Computed values

| Compound | Symmetry | Method | Remark | Cu₃Ag₃Sn₂–Ag₃Pd₃Sn₂ mixing energy (Pmm2 endmembers as reference) [meV atom⁻¹] |
|---|---|---|---|---|
| CuAg₆Pd₅Sn₄ | Fmm2 | GAM | doubtful: it includes the strain energy of another functional's geometry | -8.898 |
| Cu₂Ag₃PdSn₂ | Pm | r²SCAN+rVV10 | doubtful: it includes the strain energy of another functional's geometry | -11.52 |